Computed values

| crystal | case | functional | remark | ionization energy from the bulk VBM averaged over both surfaces [eV] |
|---|---|---|---|---|
| slab model of the tetragonal HfO2 (112) surface (P42/nmc, free-standing, 8 cation layers) | indexing cell: 3.6 × 3.6 × 5.2 Å, supercell: 2×1, surfaces: bare | one-shot HSE06 on r2SCAN+rVV10 orbitals and geometries | this method missed its lab check; it may have no barrier to the lower form; only metastable; the k-mesh can miss a band edge | 7.97 |